Simulation summary

[r²SCAN] low-density a-InGaZnO4 model with ρ = 5.24 g·cm⁻³, O atom (neighbours Zn at 1.98 Å (which has 4 O), Zn at 1.99 Å (4 O), In at 2.20 Å (3 O), In at 2.30 Å (6 O); 5.43 Å from the defect) at an O vacancy holding one H (charge 0; as H on metal; the missing O was bonded to 2 Ga and 1 Zn; nearest metals Zn at 1.8 Å, Ga at 2.0 Å, Ga at 2.8 Å, Ga at 3.7 Å and Ga at 4.0 Å) (remark: a learned potential made the glass; this form is never the stable one in HSE06): net s spin on the atom (in its PAW sphere) = 0.008 electrons, net p spin on the atom (in its PAW sphere) = 0.055 electrons
[r²SCAN] a-InGaZnO (In:Ga:Zn = 4:1:1), H atom (neighbours Ga at 1.72 Å (which has 2 O), In at 2.07 Å (5 O), In at 2.34 Å (5 O); nearest O at 2.58 and 2.86 Å) at an O vacancy holding one H (charge 0; as H on metal; the missing O was bonded to 3 In; nearest metals Ga at 2.0 Å, In at 2.3 Å, In at 2.3 Å, In at 2.6 Å and In at 3.7 Å) (remark: a learned potential made the glass; the structure isn't a minimum in HSE06; it may ionize in a larger cell; this form is never the stable one in HSE06): net s spin on the atom (in its PAW sphere) = 0.025 electrons